| Formula | Case | Functional | Remark | Result |
|---|---|---|---|---|
| aqueous-phase scission of the titanium–oxygen bond in Ti(OH)3-OTi(OH)3 (a molecular model for TiO2) by the HF2⁻ ion | 3 additional explicit H₂O, etchant at 1 mol L⁻¹, path starting with binding of the new group at the metal center | PBE0-D3(BJ)/SMD//B3LYP-D4 | this method missed its lab check; includes the metal's uptake of water; the metal may hold too few waters; forms with a further bridge, which can be much lower, were left out | Gibbs energy of the first transition state relative to the separated reactants (Ti-F forms, 25 °C) 17.6 kJ/mol; Gibbs energy of the second transition state relative to the separated reactants (Ti-F forms, 25 °C) 7.0 kJ/mol; Gibbs energy of the third transition state relative to the separated reactants (Ti-O breaks, 25 °C) 4.1 kJ/mol |
| the aqueous cleavage of the Si-N bond of Si(NH2)F2-NHSiH3 (a cluster model of silicon nitride) by HF with H3PO4 | 3 further explicit waters, etchant at 1 mol/L, its parts already together, associative path | ωB97M-V/C-PCM//B3LYP-D4 | this method missed its lab check; no saddle was found, so a constrained structure stands in for it | Gibbs energy of the first transition state relative to the separated reactants (Si-O forms and H transfer, 25 °C) 52.2 kJ/mol |
| SiF3-CH2SiH3 Si-C bond oxidation by the anion HO2⁻ in aqueous solution, cluster model of SiC or SiCO | reactants plus 3 explicit H2O, etchant conc. 1 M, multistep oxidative route | DLPNO-CCSD(T)/CBS//B3LYP-D4 plus ωB97M-V/SMD solvation | this method missed its lab check; no saddle was found, so a constrained structure stands in for it; in ωB97M-V/SMD it lies below a neighboring minimum, so is no barrier from that side | Gibbs energy of the first transition state relative to the separated reactants (Si-O forms, 25 °C) 21.9 kJ/mol |
| the aqueous oxidation of the Si-Si bond of Si(SiH3)2F-SiH3 (a cluster model of silicon) by ClO⁻ | 3 further explicit waters, etchant at 1 mol/L, multistep oxidation | DLPNO-CCSD(T)/CBS//B3LYP-D4 plus ωB97M-V/SMD solvation | this method missed its lab check; no saddle was found, so a constrained structure stands in for it | Gibbs energy of the first transition state relative to the separated reactants (Si-O forms, 25 °C) 39.4 kJ/mol |
| Si–Si bond oxidation in SiF3-SiH(SiH3)2 (Si cluster model) by aqueous HO2⁻ | reactants plus 3 explicit H2O, etchant conc. 1 M, multistep oxidative route | ωB97M-V/SMD//B3LYP-D4 | this method missed its lab check; no saddle was found, so a constrained structure stands in for it | Gibbs energy of the first transition state relative to the separated reactants (Si-O forms, 25 °C) 18.3 kJ/mol |
| Si–Ge bond-breaking step in the wet etching of SiGe (modeled by the Si(GeH3)(OH)2-GeH3 cluster) by aqueous HF with HCl | 3 extra explicit H2O, [preassociated etchant] = 1 M, associative mechanism | PBE0-D3(BJ)/SMD//B3LYP-D4 | this method missed its lab check | Gibbs energy of the first transition state relative to the separated reactants (Si-F forms and H transfer, 25 °C) 56.0 kJ/mol; Gibbs energy of the first intermediate relative to the separated reactants (adduct, 25 °C) 24.7 kJ/mol; Gibbs energy of the second intermediate relative to the separated reactants (adduct, 25 °C) 59.0 kJ/mol; Gibbs energy of the third transition state relative to the separated reactants (Si-Ge breaks, 25 °C) 78.0 kJ/mol; Gibbs energy of the third intermediate relative to the separated reactants (with the bond broken and a new group on the center, 25 °C) 60.4 kJ/mol |
| the aqueous cleavage of the Si-N bond of Si(NH2)3-NH2 (a cluster model of silicon nitride) by OH⁻ | 1 further explicit water, etchant at 1 mol/L, associative path | DLPNO-CCSD(T)/CBS//B3LYP-D4 plus ωB97M-V/SMD solvation | this method missed its lab check; with so few waters the separated reactants lie too high, so the etchant seems too reactive | Gibbs energy of the first transition state relative to the separated reactants (Si-O forms, 25 °C) 63.1 kJ/mol; Gibbs energy of the first intermediate relative to the separated reactants (adduct, 25 °C) 29.6 kJ/mol; Gibbs energy of the second intermediate relative to the separated reactants (adduct, 25 °C) 21.0 kJ/mol; Gibbs energy of the third intermediate relative to the separated reactants (adduct, 25 °C) 19.1 kJ/mol; Gibbs energy of the third transition state relative to the separated reactants (Si-N breaks, 25 °C) 32.2 kJ/mol; Gibbs energy of the product complex relative to the separated reactants (25 °C) -36.7 kJ/mol |
| Ge-Ge bond cleavage in GeH2(GeH3)-GeH3 (a cluster model of germanium) by HF2⁻ in aqueous solution | 6 extra explicit H2O, [etchant] = 1 M, direct route, no adduct | ωB97M-V/SMD//B3LYP-D4 | this method missed its lab check; no saddle was found, so a constrained structure stands in for it | Gibbs energy of the first transition state relative to the separated reactants (Ge-F forms, Ge-Ge breaks and 2 H transfers, 25 °C) 153.0 kJ/mol |
| the aqueous cleavage of the Si-O bond of Si(OH)3-OC2H5 (a cluster model of deposited SiO2) by water (helped by H3PO4) | 3 further explicit waters, etchant at 1 mol/L, associative path | ωB97M-V/SMD//B3LYP-D4 | this method missed its lab check; in ωB97M-V/SMD it lies below a neighboring minimum, so is no barrier from that side | Gibbs energy of the first transition state relative to the separated reactants (Si-O forms and H transfer, 25 °C) 59.4 kJ/mol; Gibbs energy of the third transition state relative to the separated reactants (Si-O breaks, 25 °C) 63.0 kJ/mol |
| aqueous cleavage of the Si-O bond of Si(OSiH3)2(O⁻)-OSiH3 (a cluster model of SiO2 in an alkali) by water (helped by H3PO4) | 3 extra explicit H2O, [etchant] = 1 M, associative pathway | PBE0-D3(BJ)/SMD//B3LYP-D4 | this method missed its lab check; in ωB97M-V/SMD it lies below a neighboring minimum, so is no barrier from that side | Gibbs energy of the first transition state relative to the separated reactants (Si-O forms, 25 °C) 0.4 kJ/mol; Gibbs energy of the third transition state relative to the separated reactants (H transfer, 25 °C) -3.9 kJ/mol |
| aqueous HCl attack on the Sn-O bond joining Sn(OH)3 and OZn(OH)(H2O)2 in a cluster model of an In/Ga/Zn/Sn oxide like IGZO or ITO | reactants plus 3 explicit H2O, preformed etchant complex conc. 1 M, incoming group attaches to the metal first | r2SCAN-D4/SMD//B3LYP-D4 | this method missed its lab check; includes the metal's uptake of water; the metal may hold too few waters; forms with a further bridge, which can be much lower, were left out | Gibbs energy of the first transition state relative to the separated reactants (Sn-Cl forms, 25 °C) -117.8 kJ/mol; Gibbs energy of the product complex relative to the separated reactants (25 °C) -130.6 kJ/mol |
| solution-phase Si-Si bond oxidation of SiH2(SiH3)-SiH3 (Si cluster model, oxidizer: H2O2, solvent: water) | reactants plus 4 explicit H2O, etchant conc. 1 M, multistep oxidative route | LC-ωPBE-D3(BJ)/SMD//B3LYP-D4 | this method missed its lab check; in ωB97M-V/SMD it lies below a neighboring minimum, so is no barrier from that side | Gibbs energy of the first transition state relative to the separated reactants (Si-O forms and 2 H transfers, 25 °C) 91.9 kJ/mol |
| hydrolysis of SiF3–OSi(OSiH3)3 (a cluster mimicking SiO2) at the Si–O bond promoted by H3PO4(aq) | 3 extra explicit H2O, [etchant] = 1 M, associative pathway | PBE0-D3(BJ)/SMD//B3LYP-D4 | this method missed its lab check; no saddle was found, so a constrained structure stands in for it | Gibbs energy of the first transition state relative to the separated reactants (Si-O forms, 25 °C) 33.0 kJ/mol |
| aqueous SiF3-N(CH3)2 + F⁻ reaction (Si–N cleavage, SiCN cluster model) | 3 extra explicit H2O, [etchant] = 1 M, associative pathway | LC-ωPBE-D3(BJ)/SMD//B3LYP-D4 | this method missed its lab check; in ωB97M-V/SMD it lies below a neighboring minimum, so is no barrier from that side | Gibbs energy of the first transition state relative to the separated reactants (Si-F forms, 25 °C) 42.0 kJ/mol; Gibbs energy of the second transition state relative to the separated reactants (Si-O forms, 25 °C) 18.1 kJ/mol; Gibbs energy of the third transition state relative to the separated reactants (3 H transfers, 25 °C) 16.3 kJ/mol |
| the aqueous oxidation of the Si-H bond of Si(OSiH3)2(SiH3)-H (a cluster model of silicon's native oxide) by ClO⁻ | 3 further explicit waters, etchant at 1 mol/L, multistep oxidation | PBE0-D3(BJ)/SMD//B3LYP-D4 | this method missed its lab check; no saddle was found, so a constrained structure stands in for it; in ωB97M-V/SMD it lies below a neighboring minimum, so is no barrier from that side | Gibbs energy of the first transition state relative to the separated reactants (Si-O forms, 25 °C) 35.5 kJ/mol |
| the aqueous oxidation of the Ge-Si bond of Ge(SiH3)(OH)F-SiH3 (a cluster model of SiGe) by HO2⁻ | 3 further explicit waters, etchant at 1 mol/L, multistep oxidation | r2SCAN-D4/SMD//B3LYP-D4 | this method missed its lab check; no saddle was found, so a constrained structure stands in for it | Gibbs energy of the first transition state relative to the separated reactants (Si-O forms, 25 °C) 11.1 kJ/mol; Gibbs energy of the second transition state relative to the separated reactants (Ge-Si breaks, 25 °C) 2.3 kJ/mol |